Compound	System	Method	Remark	Result
amorphous Ga2O3	O atom (bonded to 3 Ga; 2.70 Å from the defect) (the lower in coupling of 2 such) at interstitial H (charge -1; as H on metal; nearest metals Ga at 1.6 Å, Ga at 2.0 Å, Ga at 2.7 Å, Ga at 2.9 Å and Ga at 2.9 Å)	HSE06 on r²SCAN geometries	such values missed their lab check; a learned potential made the glass; usually not the lowest form at this charge	quadrupole coupling C_Q of ¹⁷O 5.34 MHz
amorphous gallium zinc oxide with an atomic Ga:Zn ratio of 1:5	O atom (neighbours Ga at 1.81 Å (which has 4 O), Zn at 1.95 Å (4 O), Zn at 1.95 Å (4 O); 3.22 Å from the defect) at an O vacancy (charge 0; the missing O was bonded to 1 Ga and 3 Zn; nearest metals Zn at 1.4 Å, Zn at 1.8 Å, Zn at 1.9 Å, Ga at 3.0 Å and Zn at 3.4 Å)	LAK on r²SCAN geometries	such values missed their lab check; a learned potential made the glass; includes a lasting rearrangement of the glass; the sign means little, as η is near 1	quadrupole coupling C_Q of ¹⁷O 5.10 MHz; field-gradient asymmetry η 0.99
amorphous indium zinc oxide with an atomic In:Zn ratio of 1:1	O atom (of a hydroxyl; neighbours Zn at 2.03 Å (which has 4 O), In at 2.22 Å (6 O), In at 2.41 Å (5 O); H at 0.980 Å; 0.98 Å from the defect) at interstitial H (charge +1; as a hydroxyl; nearest metals In at 2.4 Å, Zn at 2.4 Å, In at 2.7 Å, Zn at 2.7 Å and In at 2.7 Å)	r²SCAN	such values missed their lab check; a learned potential made the glass	quadrupole coupling C_Q of ¹⁷O -4.72 MHz; field-gradient asymmetry η 0.39
amorphous In-Ga-Zn oxide (In:Ga:Zn = 3:2:1)	O atom (bonded to 1 In, 1 Ga and 1 Zn at 1.83 to 2.15 Å) (the higher in coupling of 2 such), defect-free, quenched sample 7	LAK on r²SCAN geometries	such values missed their lab check; a learned potential made the glass	quadrupole coupling C_Q of ¹⁷O 5.46 MHz
amorphous indium gallium oxide with an atomic In:Ga ratio of 1:1	O atom (bonded to 3 In and 1 Ga; 3.32 Å from the defect) at an O vacancy holding two H (charge +2; as one H on metal and a hydroxyl; the missing O was bonded to 2 In and 2 Ga; nearest metals Ga at 2.0 Å, In at 2.3 Å, Ga at 2.3 Å, In at 3.0 Å and In at 3.3 Å)	r²SCAN	such values missed their lab check; a learned potential made the glass	quadrupole coupling C_Q of ¹⁷O 4.26 MHz; field-gradient asymmetry η 0.56
amorphous indium zinc oxide with an atomic In:Zn ratio of 5:1	O atom (bonded to 4 In at 2.11 to 2.28 Å), defect-free, melt-quenched sample 5	r²SCAN with semicore states	such values missed their lab check; a learned potential made the glass	quadrupole coupling C_Q of ¹⁷O 1.88 MHz
non-crystalline In–Ga–Zn oxide with [In]:[Ga]:[Zn] = 2:1:2	O atom (bonded to 2 In and 2 Zn; 3.23 Å from the defect) at an O vacancy with one H 2.9 Å away (charge -1; as H on metal; the missing O was bonded to 2 Ga and 1 Zn; the metals nearest to the vacant site are In at 2.1 Å, In at 2.1 Å, Zn at 2.2 Å, Zn at 3.3 Å and Ga at 3.4 Å)	LAK on r²SCAN geometries	such values missed their lab check; a learned potential made the glass; it may ionize in a larger cell; metals trap two of the electrons, and in HSE06 such forms are almost never as stable as charge +1; includes a lasting rearrangement of the glass	quadrupole coupling C_Q of ¹⁷O 2.22 MHz
amorphous indium gallium oxide with an atomic In:Ga ratio of 3:1	O atom (bonded to 3 In and 1 Ga; 2.93 Å from the defect) at interstitial H (charge -1; as a hydroxyl; nearest metals In at 2.4 Å, In at 2.6 Å, In at 2.8 Å, In at 2.8 Å and In at 3.5 Å)	HSE06 on r²SCAN geometries	such values missed their lab check; a learned potential made the glass; it may ionize in a larger cell; metals trap two of the electrons, and in HSE06 such forms are almost never as stable as charge +1; includes a lasting rearrangement of the glass; the sign means little, as η is near 1	quadrupole coupling C_Q of ¹⁷O -3.20 MHz